Within GGA-PBEsol, Ca$_{2}$PdIn (P4/mmm) is found to have a calculated band gap of 0.0 eV.
CoPtCu (P4mm) was studied in r²SCAN, where its lattice constant a equals 2.699 Å, its lattice constant c equals 10.45 Å, its density equals 13.85 g/cm³, its mean distance to the nearest neighbour equals 2.550 Å and its shortest distance between two atoms equals 2.451 Å.
Within HSE06, a Si dopant on a Sb site (site 1 of 2) in Ga$_{7}$As$_{5}$Sb$_{2}$ (Cm) (1 out of 6) is found to have a substitution energy of 0.8 eV.
Ge substituting for Ru in Ru2B3 (P63/mmc) (1 in 16) was studied in r2SCAN+D3(BJ), where its substitution energy equals 5.2 eV.
The (001) surface plane of Ba$_{4}$InO (I4$_{1}$/a) (t$_{film}$ = 18.0 Å) was studied in vdW-DF, where its density of states within about 0.2 eV of the Fermi level equals 0.998 states/eV per atom.
Y4Ni2Ru2Ga (Cm) was studied in r²SCAN, where its energy of formation equals -0.5 eV/atom.
Within WC, Pu2Pt2In (P4/mbm) (remark: not the ground state) is found to have a density of states within about 0.2 eV of the Fermi level of 3.052 states/eV per atom, a spin polarisation near the Fermi level of 80.70 % and a largest spin moment on one atom of 4.819 μB.
The (110) surface plane of CoCuInBi (Pmc2$_{1}$) (t$_{film}$ = 6.4 Å) was studied in BEEF-vdW, where its work function equals 4.2 eV.